{"formula": "rutile SnO2, clean (110) surface", "case": "ordered monolayer of the thiol C6H5F9S (R-SH → RS* + H*, R = 1H,1H,2H,2H-perfluorohexyl, H* on a surface anion), molecules packed at 3.11 per nm², 2 to a cell", "xc": "rev-vdW-DF2", "remark": "this kind of calculation missed its lab check; sensitive to the slab's thickness", "adlayer thickness from the outermost atom of the uncoated surface to that of the adsorbates, disregarding hydrogen [Å]": 7.1}
{"formula": "adsorbate-free Pt(111) surface", "case": "ordered monolayer of the alkyne C20H38 (R-C≡CH → RCC* + ½ H2, R = octadecyl), molecules packed at 4.28 per nm², 2 to a cell", "xc": "rev-vdW-DF2", "remark": "this kind of calculation missed its lab check; includes a rearrangement of the surface", "adlayer thickness from the outermost atom of the uncoated surface to that of the adsorbates, disregarding hydrogen [Å]": 19.4}